DFT results

RbNa2NpBr6 in R3 was studied in r2SCAN+rVV10, where its site moments (Np) equals 3.77 μB. lithium barium cerium chloride (LiBaCeCl₆) in No. 163 was studied in r2SCAN+U, where its site moments (Ce) equals 0.99 μB. Within r²SCAN, nickel manganese telluride (NiMn₂Te₄) in No. 227 is found to have a site moments (Ni) of -0.83 μB, a site moments (Mn) of 3.92 μB and a site moments (Te) of -0.13 μB. Within r²SCAN, silver copper fluoride (AgCu₇F₁₂) in No. 204 is found to have a site moments (F) of 0.06 μB. Ni₁₂CuSn₃ intermetallic in No. 123 was studied in r²SCAN, where its site moments (Cu) equals 0.04 μB. EuCl2 in Pnma was studied in r2SCAN+rVV10, where its site moments (Eu) equals 6.87 μB. Within r²SCAN, protactinium tantalum manganese hydride (PaTaMn₂H₆) in No. 166 is found to have a site moments (Pa) of 0.46 μB, a site moments (Ta) of 0.07 μB and a site moments (Mn) of -0.36 μB. calcium silver ruthenium fluoride (CaAgRuF₆) in No. 102 was studied in r²SCAN, where its site moments (Ru) equals 0.65 μB.